DFT results

DFT-r2SCAN predicts that an O atom (bonded to 4 Zn; 2.91 Å from the defect) at an O vacancy holding one H (charge +1; as H on metal; the missing O was bonded to 4 Zn; nearest metals Zn at 1.8 Å, Zn at 1.9 Å, Zn at 1.9 Å, Zn at 2.7 Å and Ga at 3.8 Å) in amorphous Ga-Zn oxide (Ga:Zn = 1:5) (remark: such values missed their lab check; a learned potential made the glass) has a ¹⁷O quadrupolar coupling constant C_Q of -1.98 MHz and a η (EFG) of 0.82.

transition-state theory with Eckart tunneling on ωB97M-V//ωB97X-D3(BJ) predicts that the gas-phase reaction Hf(CH3O)(MeCp)2(CH3) + cyclo[OSiH2OSiH2] → Hf(OSiH2OSiH2CH3)(CH3O)(MeCp)2 (second reactant: a molecular model of a siloxane ring of two Si; surface modeled: silica) (remark: not checked against measurements) has a log₁₀ reaction probability per collision (100 °C, high-pressure limit) of -9.9, a log₁₀ reaction probability per collision (200 °C, high-pressure limit) of -9.2, a log₁₀ reaction probability per collision (300 °C, high-pressure limit) of -8.7 and a log₁₀ reaction probability per collision (400 °C, high-pressure limit) of -8.3.

ωB97M-V//ωB97X-D3(BJ) predicts that the gas-phase EI fragmentation pathway MoFCl2 + e⁻ → MoFCl + Cl⁺ + 2e⁻ (remark: not checked against measurements) has a thermochemical reaction threshold ΔE(0 K) of 17.04 eV.

DFT-HSE06 predicts that a vacancy of O in cubic Y2O3 in Ia-3 (charge +1, spin 1/2, about C1 symmetry, nucleus: Y with 5 O at 2.21 to 2.31 Å, with the most spin) has a local spin population from Voronoi analysis of 0.219 electrons, a s-projected spin magnetization within the atom's PAW sphere of 0.012 electrons, a local p-channel spin population (PAW-sphere projection) of 0.041 electrons, a Nd↑ − Nd↓ in the atom's PAW sphere of 0.039 electrons and a f-electron spin density integrated over the atomic PAW sphere of 0.003 electrons.

HSE06 on r²SCAN+rVV10 geometries predicts that C in place of N at the 180° domain wall on (21-30) in wurtzite AlN (an IDB* with a kink every 2½ cells, whose step moves those kinks, at +2% biaxial strain across the polar axis, charge -1, one defect per 82 Å² of wall) (remark: not checked against measurements; uncorrected for its images' field, which can attract the wall) has a defect-to-DW binding energy (positive means attraction) of 0.011 eV and an absolute energy difference between the two domains of 0.000 eV.

harmonic transition-state theory on RPBE//rev-vdW-DF2 predicts that the elementary step acac* + NH3* -> Hacac* + NH2* on the Mo(321) surface (Hacac: acetylacetone (enol), acac: acetylacetonate) has a log10 of the site-normalized forward rate constant in s⁻¹ at unit coverages, 200 °C of 1.5, a log10 of the site-normalized forward rate constant in s⁻¹ at unit coverages, 300 °C of 3.3, a log10 of the site-normalized forward rate constant in s⁻¹ at unit coverages, 400 °C of 4.5 and a log10 of the backward rate constant in site⁻¹ s⁻¹ at 300 °C and unit coverages of 1.9.

ωB97X-D3(BJ) gives gaseous AlHI2⁺ (doublet, cation of: hydridodiiodoaluminium) an Al Hirshfeld charge of 0.60 e, a H Hirshfeld charge of -0.07 e, a Hirshfeld charge per I atom of 0.23 e, a Hirshfeld atomic spin population of aluminum of 0.01, a Hirshfeld atomic spin population of hydrogen of 0.00 and a Hirshfeld spin population ρ_spin of each I of 0.50.

ωB97M-V//ωB97X-D3(BJ) predicts that the formation of the loosely bound complex CHF2CFOCH2CF3⁻ and a free F atom by DEA to CF3CH2OCF2CHF2 in the gas phase (parent molecule: 1,1,2,2-tetrafluoroethyl 2,2,2-trifluoroethyl ether) (remark: not checked against measurements) has a thermochemical reaction threshold ΔE(0 K) of 1.95 eV.

DFT-r2SCAN gives the 14 O atoms (those within 4 Å of the defect) at an O vacancy holding one H (charge -1; as H on metal; the missing O was bonded to 1 Ga and 3 Zn; nearest metals Zn at 2.0 Å, Ga at 2.2 Å, Zn at 2.5 Å, Zn at 2.5 Å and Zn at 2.7 Å) in low-density non-crystalline InGaZnO4 (mass density 5.53 g/cm³) (remark: not checked against measurements; a learned potential made the glass; it may ionize in a larger cell; metals trap two of the electrons, and in HSE06 such forms are almost never as stable as charge +1; without the cell's charged background, about 0.2 eV higher per unit of positive charge) an average initial-state O 1s core-level binding energy shift relative to the same atoms in the defect-free structure of 0.05 eV.

Experimentally, SnNbS2 (P63/mmc) has a = 3.324, c = 17.37 Å (hexagonal, Sn-intercalated NbS2). DFT-r2SCAN gives SnNbS2 in P63/mmc an a-axis length of 3.346 Å and a cell parameter along the c axis of 17.431 Å.

B2GP-PLYP-D3(BJ)//ωB97X-D3(BJ) gives the gas-phase ion-pair formation e⁻ + SiHFBrI → SiFBrI⁺ + H⁻ + e⁻ (remark: not checked against measurements) a thermochemical reaction threshold ΔE(0 K) of 10.88 eV.

r²SCAN + defect scattering theory gives N in an interstitial position in Zr4Al3 in P6/mmm (remark: not checked against measurements) an isotropic average of the dilute-limit defect resistivity per at.% of 31.5 μΩ cm per at.%, a dilute-limit defect resistivity per at.% for current along a of 40.1 μΩ cm per at.% and a dilute-limit defect resistivity per at.% for current along c of 14.4 μΩ cm per at.%.

DFT-HSE06 gives Ge-site Al in hexagonal GeO2 (in its lowest form at each charge) (remark: the supercell may bias an open shell's anisotropy; not checked against measurements) a formation energy sensitivity to equibiaxial tensile strain in the (001) plane for the defect with charge 0, ∂E_form/∂ε of -20 meV/%, a dE_f/dε for uniaxial stress ∥ [100] (ε > 0 in tension, q = 0, min. over orientations) of -15 meV/% and a strain derivative of the defect formation energy for uniaxial stress along [100] (tensile strain positive), charge state 0, maximum over defect orientations of 2 meV/%.

transition-state theory on ωB97M-V//r²SCAN+rVV10 gives the reaction O-H* + Si2H6 → O-SiH3* + SiH4 on amorphous Al2O3 surface bearing 7.2 OH groups per nm² (1.11 nm² cell, gas at 10 Pa) (remark: r2SCAN+rVV10 missed its lab check on sticking probabilities; includes a surface proton's move; one patch of a glass that a learned potential made; other bonds change too; the slab has a lower form) a log10 of the net rate per site in s⁻¹ at 150 °C, ignoring competing reactions of -4.1, a log10 of the net rate per site in s⁻¹ at 250 °C, ignoring competing reactions of -3.3, a log10 of the net rate per site in s⁻¹ at 350 °C, ignoring competing reactions of -2.8 and a log10 of the net rate per site in s⁻¹ at 450 °C, ignoring competing reactions of -2.4.

DFT-HSE06 gives O interstitial in an amorphous In-Zn mixed oxide (In:Zn = 1:3 by moles of metal) (at a site where it rests at charge 0 as a peroxide ion, with O bonded to Zn at 2.06 Å, Zn at 2.06 Å, In at 2.40 Å, and O bonded to Zn at 1.96 Å, Zn at 2.16 Å, Zn at 2.24 Å, Fermi level at the conduction band minimum, against ½O2) (remark: a learned potential made the glass; not checked against measurements, and a related check on crystals missed; a single hole may be bound too weakly; one site in one model; a lower form of another sort isn't counted) a defect formation energy, q = -1 of 1.10 eV.

LAK on r²SCAN geometries predicts that an O atom (bonded to 2 Ga and 2 Zn; 2.99 Å from the defect) at interstitial H (charge -1; as a hydroxyl; nearest metals Ga at 2.5 Å, Ga at 2.6 Å, Ga at 2.9 Å, Ga at 3.0 Å and Zn at 3.2 Å) in amorphous multicomponent oxide with In, Ga and Zn cations in a mole ratio of 1:2:1 (remark: such values missed their lab check; a learned potential made the glass; metals trap two of the electrons, and in HSE06 such forms are almost never as stable as charge +1) has a ¹⁷O quadrupolar coupling constant C_Q of 3.01 MHz.

HSE06+rVV10 on r²SCAN+rVV10 geometries gives one Hf atom on free-standing graphene with a single C vacancy whose 3 rim atoms are replaced by N (remark: the same calculation in r2SCAN+rVV10 missed its lab check) an Eb at the lowest-energy site, relative to the free atom (positive = bound) of 6.55 eV, a transition-state energy relative to the isolated atom, for passage through the sheet of -4.42 eV, an energy at the most stable site relative to an adatom on the pristine sheet of -4.92 eV and an energy at the top of the pass-through path measured from the adatom state on the pristine monolayer of -2.80 eV.

DFT-r2SCAN gives the γ-line for a rigid shift of 1/6[11-2] on the (111) plane of GaP in F-43m (in the glide set, under 3% compressive strain along the plane's normal, counting the work against that constant stress) a modulus of the Burgers vector for this slip of 2.226 Å.

ωB97M-V/SMD//B3LYP-D4 predicts that the splitting of the silicon–hydrogen bond of SiH(GeH3)2–H (a cluster mimicking SiGe) by the OH⁻ anion in water (3 further explicit waters, etchant at 1 mol/L, associative path) (remark: this method missed its lab check) has a gas-phase ΔEel part of the activation Gibbs energy at 25 °C of -54.8 kJ mol⁻¹, a continuum solvation component of the Gibbs free energy barrier at 25 °C of 63.4 kJ mol⁻¹, a contribution of the zero-point energy change to the free energy of activation at 25 °C of 6.5 kJ mol⁻¹, a thermal enthalpy correction to ΔG‡ (excluding ZPE) at 25 °C of -2.9 kJ mol⁻¹ and an entropic contribution (−TΔS‡) to the Gibbs free energy of activation at 25 °C of 59.2 kJ mol⁻¹.

LAK on r²SCAN geometries predicts that an O atom (bonded to 1 In, 1 Ga and 1 Zn; 3.29 Å from the defect) at an O vacancy holding one H (charge -1; as H on metal; the missing O was bonded to 2 In, 1 Ga and 1 Zn; nearest metals In at 2.1 Å, Zn at 2.1 Å, Ga at 2.1 Å, In at 2.2 Å and Zn at 3.3 Å) in amorphous multicomponent oxide with In, Ga and Zn cations in a mole ratio of 2:1:3 (remark: such values missed their lab check; a learned potential made the glass; metals trap two of the electrons, and in HSE06 such forms are almost never as stable as charge +1; includes a lasting rearrangement of the glass) has a ¹⁷O quadrupolar coupling constant C_Q of 4.72 MHz.

rev-vdW-DF2 gives Mo(CO)3 surface species on a Mo5Si3(110) slab with silicon termination a d(Mo_ads–Si_surf), shortest of 2.50 Å, a shortest bond from adsorbate Mo to surface Mo of 3.03 Å, a d(C_ads–Mo_surf), shortest of 2.08 Å, a max. Mo-C bond length (adsorbate) of 2.43 Å, a max. C-O bond length (adsorbate) of 1.24 Å and a r(Mo–O) within the adsorbate of 2.28 Å.

transition-state theory on rev-vdW-DF2//r²SCAN+rVV10 gives the etch step Cl2(g) → Cl (held as an anion, near the surface but with no covalent bond to it) + Cl (on 1 Se) (Cl2 breaking its Cl-Cl bond) on monolayer MoSe2 (1.51 nm² cell) (remark: not checked against measurements) a log10 of the rate per empty site in s⁻¹ for gas-phase reactant at 1 Torr crossing the barrier at 25 °C of -8.7, a log10 of the rate per empty site in s⁻¹ for gas-phase reactant at 1 Torr crossing the barrier at 250 °C of -3.8, a log10 of the rate per empty site in s⁻¹ for gas-phase reactant at 1 Torr crossing the barrier at 600 °C of -1.0, a base-10 logarithm of the forward rate constant in s⁻¹ at 25 °C, with the adsorbed state as the initial state of -3.5, a base-10 logarithm of the forward rate constant in s⁻¹ at 250 °C, with the adsorbed state as the initial state of 3.3 and a base-10 logarithm of the forward rate constant in s⁻¹ at 600 °C, with the adsorbed state as the initial state of 6.9.

PBEsol ΔSCF on r²SCAN+rVV10 geometries gives a surface Ni atom (bonded to 4 Si, and to C and Co of the adsorbate; level with the adsorbate-free surface's top heavy atom) beside intact adsorbed CoCp(CO)2 on clean NiSi(010) slab (Miller indices referred to the Pnma cell with b shortest) (coverage 0.89 per nm²) (remark: its lab check passed, but had no case like this; the thin slab distorts; the surface is metastable, as it has a lower form; partly dissociated, with a bond stretched by over 18%; a bond of the surface opens) a ΔEB(Ni 2p3/2) relative to the substrate line of -0.21 eV.

LAK on r²SCAN geometries gives an H atom (neighbours In at 1.91 Å (which has 4 O), In at 2.04 Å (6 O); nearest O at 2.58 and 2.59 Å) at interstitial H (charge -1; as H on metal; nearest metals In at 1.9 Å, In at 2.0 Å, Ga at 2.8 Å, In at 3.0 Å and In at 3.1 Å) in amorphous multicomponent oxide with In, Ga and Zn cations in a mole ratio of 4:1:1 (remark: such values missed their lab check, which had only other elements; a learned potential made the glass; usually not the lowest form at this charge) a ²H C_Q of 0.035 MHz and a η (EFG) of 0.50.